Computed values

compound; symmetry; case; method; remark; result
Ba2HfMnO6; Fm-3m; -; PBEsol; not the ground state; lowest zone-center optical phonon frequency (negative if imaginary) 128.5 cm^-1
Cs2LiSb; F-43m; -; PBEsol; -; "lowest zone-center optical phonon frequency (negative if imaginary) 66.21 cm^-1; signed birefringence (nε − nω) 0.000"
Ga4P3As; Pmm2; -; r²SCAN; -; "lowest zone-center optical phonon frequency (negative if imaginary) 85.07 cm^-1; κl,avg (300 K) 48.48 W m-1 K-1; directionally averaged lattice thermal conductivity at 300 K without isotope scattering 50.39 W m-1 K-1"
Ti4Cr; I4/m; -; HSE12s; -; lowest zone-center optical phonon frequency (negative if imaginary) 101.6 cm^-1
LaPtSi2; R-3m; -; PBEsol; -; "lowest zone-center optical phonon frequency (negative if imaginary) 111.2 cm^-1; e-ph resistivity at 300 K (I ∥ ab) 21.44 μΩ cm; phonon-limited resistivity along the c axis at 300 K 23.77 μΩ cm; EPC constant λ 0.358; electron mean free path λ (300 K) 8.258 nm"
Sr2CuO4; I4/mmm; -; PET-MAD-S 1.6 (machine-learned potential); -; lowest zone-center optical phonon frequency (negative if imaginary) 129.0 cm^-1
GeSi11; P3m1; -; r²SCAN; -; "lowest zone-center optical phonon frequency (negative if imaginary) 64.00 cm^-1; κl,avg (300 K) 73.63 W m-1 K-1; phonon thermal conductivity κph in the plane normal to c at 300 K 91.04 W m-1 K-1; directionally averaged lattice thermal conductivity at 300 K without isotope scattering 80.59 W m-1 K-1"
Cd4Zn3S5Te2; R3m; -1% biaxial strain in the (0001) plane; Stillinger-Weber (force field); -; lowest zone-center optical phonon frequency (negative if imaginary) 29.49 cm^-1